Relaxed structures from a DFT study of Hf on Mg's site in MgZnO2 (Pmc21)

They can include metastable forms and reference structures, such as a clean host or a free molecule. Learned potentials proposed many of the starting structures, and made any amorphous part.

A periodic cell (HfMg15O32Zn16, charge +2), relaxed in r2SCAN with forces of up to 0.12 eV/Å left:
64
Lattice="-6.5291 5.614 5.1527 -6.5291 5.614 -5.1527 -6.5291 -5.614 5.1527" pbc="T T T"
Mg -6.526 4.587 -2.507
O -8.181 3.739 -1.992
O -4.871 3.739 -1.992
O -9.809 6.524 -1.971
Mg -9.717 0.955 -0.007
Mg -6.526 0.975 0.004
Mg -3.335 0.956 -0.007
Zn -8.161 3.749 -0.006
Zn -4.891 3.749 -0.006
Zn -11.4 3.843 -0.024
Mg -13.055 6.563 0.018
Mg -9.792 6.564 0.003
Zn -11.344 9.295 -0.024
Hf -13.055 0.952 0.076
O -6.526 4.739 0.544
O -11.401 1.871 0.583
O -8.143 1.885 0.608
O -4.909 1.885 0.608
O -13.056 4.673 0.614
O -9.781 4.701 0.614
O -11.421 7.463 0.601
O -13.056 10.302 0.619
Mg -6.526 4.623 2.499
Mg -9.783 -0.959 2.576
Mg -3.269 -0.959 2.575
Mg -6.526 -0.948 2.567
Zn -8.133 1.869 2.591
Zn -4.92 1.869 2.591
Mg -13.055 4.663 2.591
Mg -9.78 4.661 2.581
Zn -14.686 7.467 2.588
Zn -11.423 7.467 2.588
Zn -14.752 1.896 2.668
Zn -11.358 1.896 2.669
O -13.055 0.916 3.018
O -8.146 -1.879 3.163
O -4.906 -1.879 3.163
O -9.771 0.91 3.182
O -6.526 0.905 3.205
O -14.694 3.763 3.164
O -11.416 3.764 3.164
O -8.14 3.768 3.168
O -4.911 3.767 3.168
O -16.34 6.529 3.187
O -13.055 6.53 3.186
O -9.769 6.529 3.188
Zn -8.182 -1.772 5.128
Mg -13.055 0.973 5.052
Zn -8.237 3.682 5.128
Mg -9.79 0.95 5.157
Zn -14.677 3.77 5.157
Zn -11.433 3.77 5.157
O -8.179 -3.744 5.735
O -14.67 1.861 5.705
O -11.44 1.862 5.705
O -9.8 -0.913 5.766
O -8.16 1.849 5.754
O -16.327 4.712 5.757
O -13.055 4.714 5.754
O -9.784 4.712 5.756
Mg -9.802 -0.953 7.734
Zn -14.75 1.898 7.663
Zn -11.363 1.897 7.664
O -13.054 0.901 8.418

A periodic cell (HfMg39O80Zn40, charge +2), relaxed in r2SCAN with forces of up to 0.22 eV/Å left:
160
Lattice="13.0582 0 0 6.5291 5.614 -10.3053 6.5291 11.228 5.1527" pbc="T T T"
Mg 9.81 4.641 -7.72
Mg 13.059 4.65 -7.734
Mg 16.308 4.639 -7.721
Zn 11.453 7.498 -7.718
Zn 14.665 7.495 -7.717
Mg 9.813 10.297 -7.724
Mg 13.057 10.286 -7.731
Mg 16.299 10.298 -7.725
Mg 19.585 10.297 -7.713
Mg 6.53 4.577 -7.641
Zn 8.228 7.513 -7.599
Zn 17.886 7.514 -7.601
O 6.528 6.524 -7.274
O 17.944 9.389 -7.158
O 21.226 9.388 -7.158
O 9.816 6.517 -7.126
O 13.058 6.518 -7.121
O 16.3 6.515 -7.125
O 11.429 9.372 -7.141
O 14.685 9.371 -7.141
O 13.054 12.158 -7.122
O 16.309 12.163 -7.124
O 19.583 12.163 -7.133
O 22.857 12.162 -7.124
Zn 11.439 3.744 -5.17
Zn 14.682 3.741 -5.171
Mg 6.529 6.557 -5.212
Mg 13.058 12.165 -5.153
Mg 16.324 12.167 -5.154
Mg 19.587 12.194 -5.162
Mg 22.848 12.166 -5.154
Zn 14.786 14.897 -5.174
Zn 24.39 14.896 -5.172
Zn 17.964 14.972 -5.154
Zn 21.209 14.975 -5.156
Zn 4.877 3.722 -5.145
Zn 8.186 3.723 -5.144
Mg 9.818 6.552 -5.141
Mg 13.058 6.561 -5.149
Mg 16.299 6.551 -5.14
Zn 8.163 9.364 -5.144
Zn 11.431 9.352 -5.148
Zn 14.679 9.352 -5.148
Zn 17.945 9.365 -5.144
O 6.531 4.69 -4.612
O 8.158 7.457 -4.628
O 11.433 7.471 -4.563
O 14.684 7.47 -4.563
O 17.958 7.458 -4.627
O 9.793 10.299 -4.557
O 16.317 10.3 -4.556
O 19.585 10.311 -4.581
O 11.428 13.07 -4.556
O 14.687 13.072 -4.556
O 17.947 13.094 -4.581
O 21.226 13.096 -4.582
O 19.587 15.934 -4.553
O 9.809 4.679 -4.549
O 13.061 4.684 -4.547
O 16.311 4.678 -4.549
O 13.056 10.304 -4.542
O 13.059 15.905 -4.517
O 16.313 15.942 -4.541
O 22.862 15.941 -4.542
Zn 4.911 1.867 -2.584
Zn 8.149 1.866 -2.585
Zn 11.344 1.905 -2.63
Zn 14.77 1.906 -2.628
Mg 6.529 4.656 -2.62
Mg 9.789 4.662 -2.581
Mg 13.058 4.663 -2.585
Mg 16.327 4.662 -2.58
Zn 8.157 7.469 -2.616
Zn 11.429 7.484 -2.574
Zn 14.681 7.484 -2.574
Zn 17.959 7.47 -2.615
Mg 9.796 10.255 -2.584
Mg 13.059 10.259 -2.571
Mg 16.321 10.255 -2.584
Mg 19.588 10.26 -2.607
Zn 11.421 13.061 -2.565
Zn 14.697 13.064 -2.564
Zn 17.957 13.083 -2.598
Zn 21.221 13.083 -2.598
O 4.9 3.749 -2.006
O 8.158 3.749 -2.008
O 11.431 3.739 -1.975
O 14.685 3.74 -1.974
O 6.529 6.521 -2.009
O 9.788 6.529 -1.988
O 13.056 6.518 -1.961
O 16.326 6.53 -1.989
O 8.157 9.347 -2.022
O 17.96 9.348 -2.022
O 11.425 9.359 -1.984
O 14.692 9.359 -1.984
O 9.784 12.128 -1.985
O 13.059 12.135 -1.97
O 16.334 12.129 -1.986
O 19.589 12.131 -2.009
O 11.404 14.954 -1.989
O 14.714 14.956 -1.988
O 17.965 14.96 -1.995
O 21.212 14.96 -1.996
Mg 19.589 12.178 -0.052
Mg 3.345 0.951 -0.005
Mg 6.53 0.964 0.001
Mg 9.714 0.95 -0.004
Zn 4.922 3.763 -0.014
Zn 8.138 3.762 -0.017
Zn 11.392 3.866 -0.011
Zn 14.726 3.866 -0.01
Mg 6.529 6.582 -0.032
Mg 9.775 6.597 -0.013
Mg 13.059 6.588 0.01
Mg 16.341 6.597 -0.014
Zn 8.164 9.365 -0.035
Zn 11.43 9.357 0.004
Zn 14.695 9.357 0.004
Zn 17.959 9.365 -0.036
Mg 9.793 12.169 -0.021
Mg 13.061 12.17 0.002
Mg 16.328 12.17 -0.022
Hf 13.06 0.947 0.103
O 1.664 1.879 0.595
O 4.915 1.888 0.596
O 8.145 1.888 0.597
O 11.396 1.878 0.594
O 3.289 4.717 0.604
O 6.53 4.72 0.601
O 9.769 4.717 0.603
O 13.058 4.684 0.61
O 8.148 7.495 0.58
O 11.417 7.471 0.586
O 14.7 7.471 0.587
O 17.968 7.495 0.579
O 9.787 10.308 0.596
O 13.062 10.303 0.607
O 16.336 10.308 0.596
O 19.59 10.325 0.587
O 11.42 13.072 0.587
O 14.702 13.072 0.586
O 17.97 13.076 0.584
O 21.209 13.075 0.585
Mg 6.529 10.225 2.529
Zn 4.897 7.481 2.562
Zn 8.149 7.482 2.562
Zn 11.415 7.492 2.575
Zn 14.692 7.492 2.577
Mg 9.796 10.268 2.56
Mg 13.058 10.267 2.576
Mg 16.32 10.267 2.56
O 8.155 9.382 3.175
O 11.419 9.375 3.169
O 14.696 9.375 3.168
O 17.961 9.381 3.176
O 9.785 12.142 3.191
O 13.059 12.142 3.183
O 16.332 12.141 3.192
O 19.587 12.129 3.283

A periodic cell (HfMg15O32Zn16, charge +2), relaxed in HSE06 with forces of up to 0.30 eV/Å left:
64
Lattice="-6.5291 5.614 5.1527 -6.5291 5.614 -5.1527 -6.5291 -5.614 5.1527" pbc="T T T"
Mg -6.526 4.588 -2.498
O -8.179 3.739 -1.988
O -4.873 3.74 -1.989
O -9.806 6.529 -1.973
Mg -9.707 0.952 -0.011
Mg -6.526 0.97 0.002
Mg -3.344 0.951 -0.011
Zn -8.161 3.743 -0.004
Zn -4.892 3.743 -0.005
Zn -11.395 3.846 -0.025
Mg -13.055 6.563 0.017
Mg -9.789 6.561 0.002
Zn -11.342 9.283 -0.024
Hf -13.054 0.959 0.08
O -6.526 4.731 0.547
O -11.392 1.872 0.587
O -8.141 1.882 0.608
O -4.911 1.882 0.608
O -13.055 4.669 0.607
O -9.779 4.699 0.61
O -11.417 7.458 0.602
O -13.055 10.293 0.622
Mg -6.526 4.614 2.502
Mg -9.786 -0.955 2.574
Mg -3.266 -0.956 2.574
Mg -6.526 -0.944 2.568
Zn -8.134 1.868 2.588
Zn -4.919 1.868 2.587
Mg -13.055 4.665 2.588
Mg -9.781 4.664 2.579
Zn -14.684 7.47 2.587
Zn -11.427 7.47 2.587
Zn -14.751 1.904 2.676
Zn -11.358 1.904 2.675
O -13.055 0.92 3.023
O -8.149 -1.876 3.164
O -4.903 -1.876 3.164
O -9.776 0.915 3.181
O -6.526 0.91 3.202
O -14.695 3.765 3.169
O -11.415 3.765 3.169
O -8.144 3.765 3.172
O -4.908 3.765 3.172
O -16.341 6.534 3.182
O -13.055 6.532 3.183
O -9.77 6.535 3.182
Zn -8.185 -1.767 5.128
Mg -13.056 0.969 5.064
Zn -8.239 3.669 5.129
Mg -9.792 0.947 5.156
Zn -14.676 3.771 5.158
Zn -11.434 3.771 5.158
O -8.189 -3.742 5.739
O -14.671 1.865 5.706
O -11.44 1.864 5.705
O -9.803 -0.915 5.763
O -8.164 1.844 5.755
O -16.331 4.708 5.752
O -13.055 4.71 5.754
O -9.78 4.707 5.752
Mg -9.8 -0.95 7.731
Zn -14.755 1.907 7.66
Zn -11.357 1.906 7.66
O -13.055 0.902 8.406

A periodic cell (HfMg15O32Zn16, charge +1, net moment 1 μB), relaxed in HSE06 with forces of up to 0.40 eV/Å left:
64
Lattice="-6.5291 5.614 5.1527 -6.5291 5.614 -5.1527 -6.5291 -5.614 5.1527" pbc="T T T"
Mg -6.522 4.585 -2.5
O -8.177 3.738 -1.995
O -4.869 3.737 -1.995
O -9.805 6.528 -1.977
Mg -9.71 0.954 -0.021
Mg -6.523 0.973 -0.009
Mg -3.336 0.954 -0.02
Zn -8.159 3.749 -0.01
Zn -4.887 3.75 -0.01
Zn -11.397 3.85 -0.034
Mg -13.052 6.57 0.004
Mg -9.786 6.565 -0.004
Zn -11.339 9.294 -0.034
Hf -13.051 0.96 0.083
O -6.523 4.735 0.544
O -11.39 1.878 0.577
O -8.139 1.883 0.594
O -4.907 1.884 0.594
O -13.052 4.684 0.602
O -9.776 4.705 0.604
O -11.415 7.464 0.589
O -13.052 10.292 0.625
Mg -6.522 4.618 2.5
Mg -9.785 -0.953 2.566
Mg -3.261 -0.953 2.566
Mg -6.523 -0.944 2.558
Zn -8.132 1.867 2.576
Zn -4.914 1.866 2.576
Mg -13.052 4.667 2.579
Mg -9.777 4.666 2.57
Zn -14.683 7.47 2.575
Zn -11.422 7.469 2.575
Zn -14.749 1.905 2.667
Zn -11.356 1.904 2.667
O -13.053 0.916 3.014
O -8.148 -1.871 3.152
O -4.899 -1.871 3.153
O -9.77 0.914 3.176
O -6.523 0.909 3.191
O -14.693 3.77 3.16
O -11.412 3.77 3.16
O -8.142 3.763 3.158
O -4.904 3.762 3.159
O -16.334 6.534 3.174
O -13.053 6.533 3.174
O -9.77 6.534 3.174
Zn -8.178 -1.764 5.118
Mg -13.052 0.969 5.055
Mg -9.79 0.951 5.149
Zn -8.235 3.681 5.118
Zn -14.672 3.773 5.151
Zn -11.432 3.773 5.151
O -8.184 -3.736 5.729
O -14.667 1.865 5.697
O -11.437 1.866 5.697
O -8.16 1.851 5.741
O -16.325 4.714 5.746
O -13.052 4.719 5.746
O -9.779 4.714 5.747
O -9.798 -0.909 5.757
Mg -9.798 -0.948 7.723
Zn -14.745 1.904 7.657
Zn -11.361 1.903 7.658
O -13.052 0.896 8.411

A periodic cell (HfMg15O32Zn16, charge +2), relaxed in DD-RSH-CAM with forces of up to 0.35 eV/Å left:
64
Lattice="-6.5291 5.614 5.1527 -6.5291 5.614 -5.1527 -6.5291 -5.614 5.1527" pbc="T T T"
Mg -9.79 4.67 -2.578
Mg -6.526 4.6 -2.493
O -8.174 3.745 -1.993
O -4.877 3.745 -1.993
O -9.802 6.534 -1.966
Mg -9.707 0.941 -0.011
Mg -3.345 0.941 -0.011
Mg -6.526 0.959 0.002
Zn -8.162 3.742 -0.004
Zn -4.891 3.742 -0.005
Zn -11.394 3.846 -0.025
Mg -13.055 6.556 0.015
Mg -9.788 6.55 0.002
Zn -11.345 9.28 -0.024
Hf -13.054 0.953 0.082
O -11.4 1.861 0.58
O -8.142 1.874 0.598
O -4.91 1.874 0.598
O -13.055 4.668 0.609
O -9.778 4.698 0.615
O -6.526 4.722 0.56
O -11.415 7.451 0.594
O -13.055 10.299 0.628
Mg -6.526 4.615 2.509
Mg -9.791 -0.944 2.574
Mg -6.526 -0.936 2.571
Zn -8.136 1.864 2.583
Zn -4.916 1.864 2.582
Mg -13.055 4.673 2.586
Mg -9.782 4.674 2.578
Zn -14.682 7.47 2.584
Zn -11.428 7.471 2.583
Zn -14.749 1.907 2.675
Zn -11.36 1.908 2.674
O -13.055 0.926 3.037
O -8.154 -1.869 3.158
O -4.899 -1.868 3.158
O -9.78 0.92 3.187
O -6.526 0.914 3.205
O -14.696 3.771 3.166
O -11.414 3.771 3.166
O -8.147 3.766 3.168
O -4.904 3.766 3.167
O -16.341 6.539 3.187
O -13.055 6.534 3.187
O -9.77 6.54 3.187
Zn -8.187 -1.767 5.127
Mg -13.056 0.955 5.08
Zn -8.236 3.666 5.129
Mg -9.793 0.937 5.156
Zn -14.675 3.775 5.157
Zn -11.435 3.775 5.157
O -8.182 -3.752 5.733
O -8.166 1.837 5.747
O -14.674 1.863 5.698
O -11.437 1.863 5.698
O -9.804 -0.917 5.767
O -16.334 4.704 5.755
O -13.055 4.708 5.762
O -9.776 4.704 5.756
Mg -9.799 -0.94 7.73
Zn -14.755 1.909 7.657
Zn -11.357 1.909 7.658
O -13.055 0.903 8.416

A periodic cell (HfMg15O32Zn16, charge +1, net moment 1 μB), relaxed in DD-RSH-CAM with forces of up to 0.46 eV/Å left:
64
Lattice="-6.5291 5.614 5.1527 -6.5291 5.614 -5.1527 -6.5291 -5.614 5.1527" pbc="T T T"
Mg -6.522 4.599 -2.496
O -8.172 3.745 -1.999
O -4.874 3.744 -1.998
O -9.801 6.532 -1.971
Mg -9.71 0.943 -0.022
Mg -3.336 0.943 -0.021
Mg -6.523 0.962 -0.01
Zn -8.161 3.747 -0.009
Zn -4.885 3.747 -0.009
Zn -11.396 3.848 -0.034
Mg -13.052 6.564 0.001
Mg -9.785 6.555 -0.004
Zn -11.343 9.292 -0.033
Hf -13.051 0.956 0.08
O -11.398 1.867 0.572
O -8.141 1.874 0.585
O -4.906 1.874 0.585
O -13.052 4.685 0.602
O -9.776 4.704 0.607
O -6.523 4.724 0.557
O -11.414 7.458 0.581
O -13.052 10.3 0.63
Mg -6.522 4.618 2.508
Mg -9.791 -0.941 2.566
Mg -6.523 -0.936 2.562
Mg -3.256 -0.942 2.566
Zn -8.135 1.863 2.571
Zn -4.911 1.863 2.571
Mg -13.052 4.674 2.577
Mg -9.779 4.677 2.569
Zn -14.681 7.472 2.571
Zn -11.424 7.471 2.572
Zn -14.747 1.909 2.667
Zn -11.358 1.909 2.667
O -13.052 0.922 3.028
O -8.153 -1.861 3.147
O -4.894 -1.861 3.148
O -9.773 0.919 3.182
O -6.523 0.913 3.192
O -14.694 3.777 3.158
O -11.411 3.776 3.158
O -8.146 3.764 3.154
O -4.9 3.763 3.155
O -16.332 6.538 3.177
O -13.053 6.535 3.177
O -9.772 6.539 3.178
Zn -8.179 -1.766 5.119
Mg -9.79 0.94 5.149
Mg -13.052 0.955 5.071
Zn -8.231 3.678 5.119
Zn -14.671 3.775 5.151
Zn -11.433 3.776 5.151
O -8.176 -3.747 5.725
O -8.162 1.844 5.733
O -14.669 1.863 5.691
O -11.435 1.863 5.691
O -16.327 4.71 5.749
O -9.776 4.71 5.749
O -9.798 -0.911 5.76
O -13.052 4.717 5.754
Mg -9.797 -0.938 7.721
Zn -14.747 1.908 7.657
Zn -11.358 1.907 7.657
O -13.052 0.899 8.416
